Within PET-OMat-S (machine-learned potential), ZrTi₂CdIn₂ (I4/mmm, no. 139) is found to have a C44 of 71.29 GPa, an isotropic Poisson ratio (VRH) of 0.301, a polycrystalline longitudinal sound velocity of 4.447 km/s, a vt (polycrystal) of 2.373 km/s and a Debye temperature (elastic) of 290.3 K.

BaZnSi (P-6m2, no. 187) was studied in PET-OMat-S (machine-learned potential), where its C44 equals 23.85 GPa, its isotropic Poisson ratio (VRH) equals 0.228, its polycrystalline longitudinal sound velocity equals 4.123 km/s, its vt (polycrystal) equals 2.447 km/s and its Debye temperature (elastic) equals 268.1 K.

Sr₄PbTeSe₄ (I4/m, no. 87) was studied in SevenNet-l3i5 (machine-learned potential), where its C44 equals 12.99 GPa, its Γ-point frequency of the computational cell's topmost phonon branch equals 135.0 cm⁻¹, its mixing enthalpy with respect to I4/m Sr₄PbSe₅ and I4/m Sr₄PbTe₅ equals 7.673 meV atom⁻¹, its isotropic Poisson ratio (VRH) equals 0.282, its polycrystalline longitudinal sound velocity equals 3.474 km/s and its vt (polycrystal) equals 1.915 km/s.

AlAsO₄ (I-4, no. 82) was studied in MACE-MPA-0 (machine-learned potential), where its C44 equals 14.81 GPa, its isotropic Poisson ratio (VRH) equals 0.180, its polycrystalline longitudinal sound velocity equals 4.160 km/s, its vt (polycrystal) equals 2.598 km/s and its Debye temperature (elastic) equals 327.5 K.

Within MACE-MPA-0 (machine-learned potential), Ba₂AgCuBi₂ (P-6m2, no. 187) is found to have a C44 of 20.73 GPa, an isotropic Poisson ratio (VRH) of 0.245, a polycrystalline longitudinal sound velocity of 2.828 km/s, a vt (polycrystal) of 1.644 km/s and a Debye temperature (elastic) of 170.5 K.

Within SevenNet-l3i5 (machine-learned potential), NaErO₂ (I4₁/amd, no. 141) is found to have a C44 of 61.97 GPa, an isotropic Poisson ratio (VRH) of 0.252, a polycrystalline longitudinal sound velocity of 5.210 km/s, a vt (polycrystal) of 3.000 km/s and a Debye temperature (elastic) of 416.4 K.

IrIn₂ (Fm-3m, no. 225) was studied in r²SCAN, where its C44 equals 36.42 GPa, its isotropic Poisson ratio (VRH) equals 0.366, its polycrystalline longitudinal sound velocity equals 3.927 km/s, its vt (polycrystal) equals 1.804 km/s and its Debye temperature (elastic) equals 217.8 K.

Within PET-MAD-S 1.6+D3(BJ) (machine-learned potential), Ti2Pt2InBi (I-42d) is found to have a C44 of 50.50 GPa, a Γ-point frequency of the computational cell's topmost phonon branch of 242.4 cm⁻¹, an isotropic Poisson ratio (VRH) of 0.339, a polycrystalline longitudinal sound velocity of 4.162 km/s, a vt (polycrystal) of 2.057 km/s and a Debye temperature (elastic) of 252.7 K.